Computed values

formula, space group, case, method, remark, theoretical minimum direct band gap [eV]
LiTi2N3, Cmcm, -, HSEsol, -, 0.550
Si2GeO6, C2, -, PBEsol, doubtful, 4.847
YAlO3, R32, at 4 GPa, HSE06, -, 6.089
SnSb2Te4, -, "free-standing 2D crystal, -0.8% in-plane biaxial strain", r2SCAN, -, 0.877